scandium titanium vanadium oxide (ScTiV₂O₆) (R3, #146)
functional: r²SCAN+U
net magnetic moment μ: 0.00 μB/atom

lanthanum tungsten carbide (La₂W₂C₃) (C2/m, #12)
functional: r²SCAN
unscreened free-carrier plasma energy ħω_p: 3.19 eV
lowest of the three principal unscreened plasma energies: 2.61 eV
lowest plasmon energy: 15.44 eV
−Re(ε)/Im(ε) at a wavelength of 633 nm: 0.12
solar absorptance αs (opaque): 48 %
VLT (10 nm film): 35 %